compound; space group; system; theory; index of refraction at λ = 204 nm (HSE06); birefringence at 204 nm from the HSE06 band structure
Ba₃SeO₆; R3̄, no. 148; wavelength: 204; HSE06; 2.40; 0.058